First-principles data

formula, space group, theory, remark, result, lab value
double-layer CoBr2, -, r2SCAN+rVV10, -, work of separation 0.214 J/m²; shear stiffness 10.3 GPa/nm; gap between the layers' outermost nuclei 3.25 Å, -
tetragonal Pt2Si(101) on top of orthorhombic Bi2O2S(021), -, r2SCAN+rVV10, -, shortest distance across 2.24 Å; interface dipole 0.866 eV, -
"rhombohedral LiCoO2(10-14) on top of cubic Ge(110), lattice match 2", -, r2SCAN+rVV10, -, work of separation 1.26 J/m²; shortest distance across 1.91 Å; interface dipole -0.506 eV, -
"monoclinic NbSb2(10-1) on top of orthorhombic TiSi(210), lattice match 3", -, r2SCAN+rVV10, -, work of separation 1.36 J/m²; shortest distance across 2.62 Å; contact potential 0.364 eV, -
Pb(110)/single-layer ZrSe3 junction, -, r2SCAN+rVV10, the sheet didn't stay whole, unrelaxed work of separation 0.862 J/m²; spacing 2.83 Å; work function of the contact 3.77 eV; change of vacuum level on adding the sheet 1.21 eV, -
"rhombohedral Bi2Se3(0001)/orthorhombic InS(010) interface, lattice match 2", -, r2SCAN+rVV10 with HSE06 band edges, -, valence offset (film less substrate) 0.963 eV; conduction offset (film less substrate) -0.703 eV, -
"trigonal CaMg2Bi2(0001)/cubic GaAs(100) interface, lattice match 4", -, r2SCAN+rVV10 with HSE06 band edges, -, valence offset (film less substrate) 0.537 eV; conduction offset (film less substrate) -0.198 eV, -
Mg2ZnAs2, No. 156, r²SCAN, -, net magnetic moment 0.0 μB per atom, -
cubic Ca2Ta2O7(110) on top of trigonal Ba3MgNb2O9(11-20), -, r2SCAN+rVV10, -, work of separation 1.33 J/m²; shortest distance across 1.88 Å; interface dipole 0.229 eV, -
film of LaSi2 on BeTe(110), -, r²SCAN, -, interface energy -0.0822 J/m², -
ZnTe/GaSb interface on ZnTe(110), -, HSE06+SOC, -, hole barrier from the first layer into the second -0.807 eV; calculated first layer's gap 1.99 eV; calculated second layer's gap 0.618 eV, "the interface of GaSb with ZnTe: valence band offset 0.34 eV (GaSb's edge is the higher, (110) face, crystalline ZnTe on GaSb(110), photoemission)"
Im-3m Fe(110) on I41/amd YVO4(100), -, r2SCAN+rVV10, this method failed a lab check: work of separation, work of separation 1.27 J/m², -
HfO2–WZn interface, -, r2SCAN with HSE06 band edges, a learned potential made the glass; doubtful, hole barrier 4.01 eV, -
AgCuAl2Te4, No. 82, r²SCAN, -, net magnetic moment 0.0 μB per atom, -
In3AsP2, Cc, r²SCAN, -, electronic permittivity by r2SCAN 10.49, -
hexagonal ScB2(11-20) on top of cubic FeS2(100), -, r2SCAN+rVV10, this method failed a lab check: work of separation, work of separation 2.46 J/m², -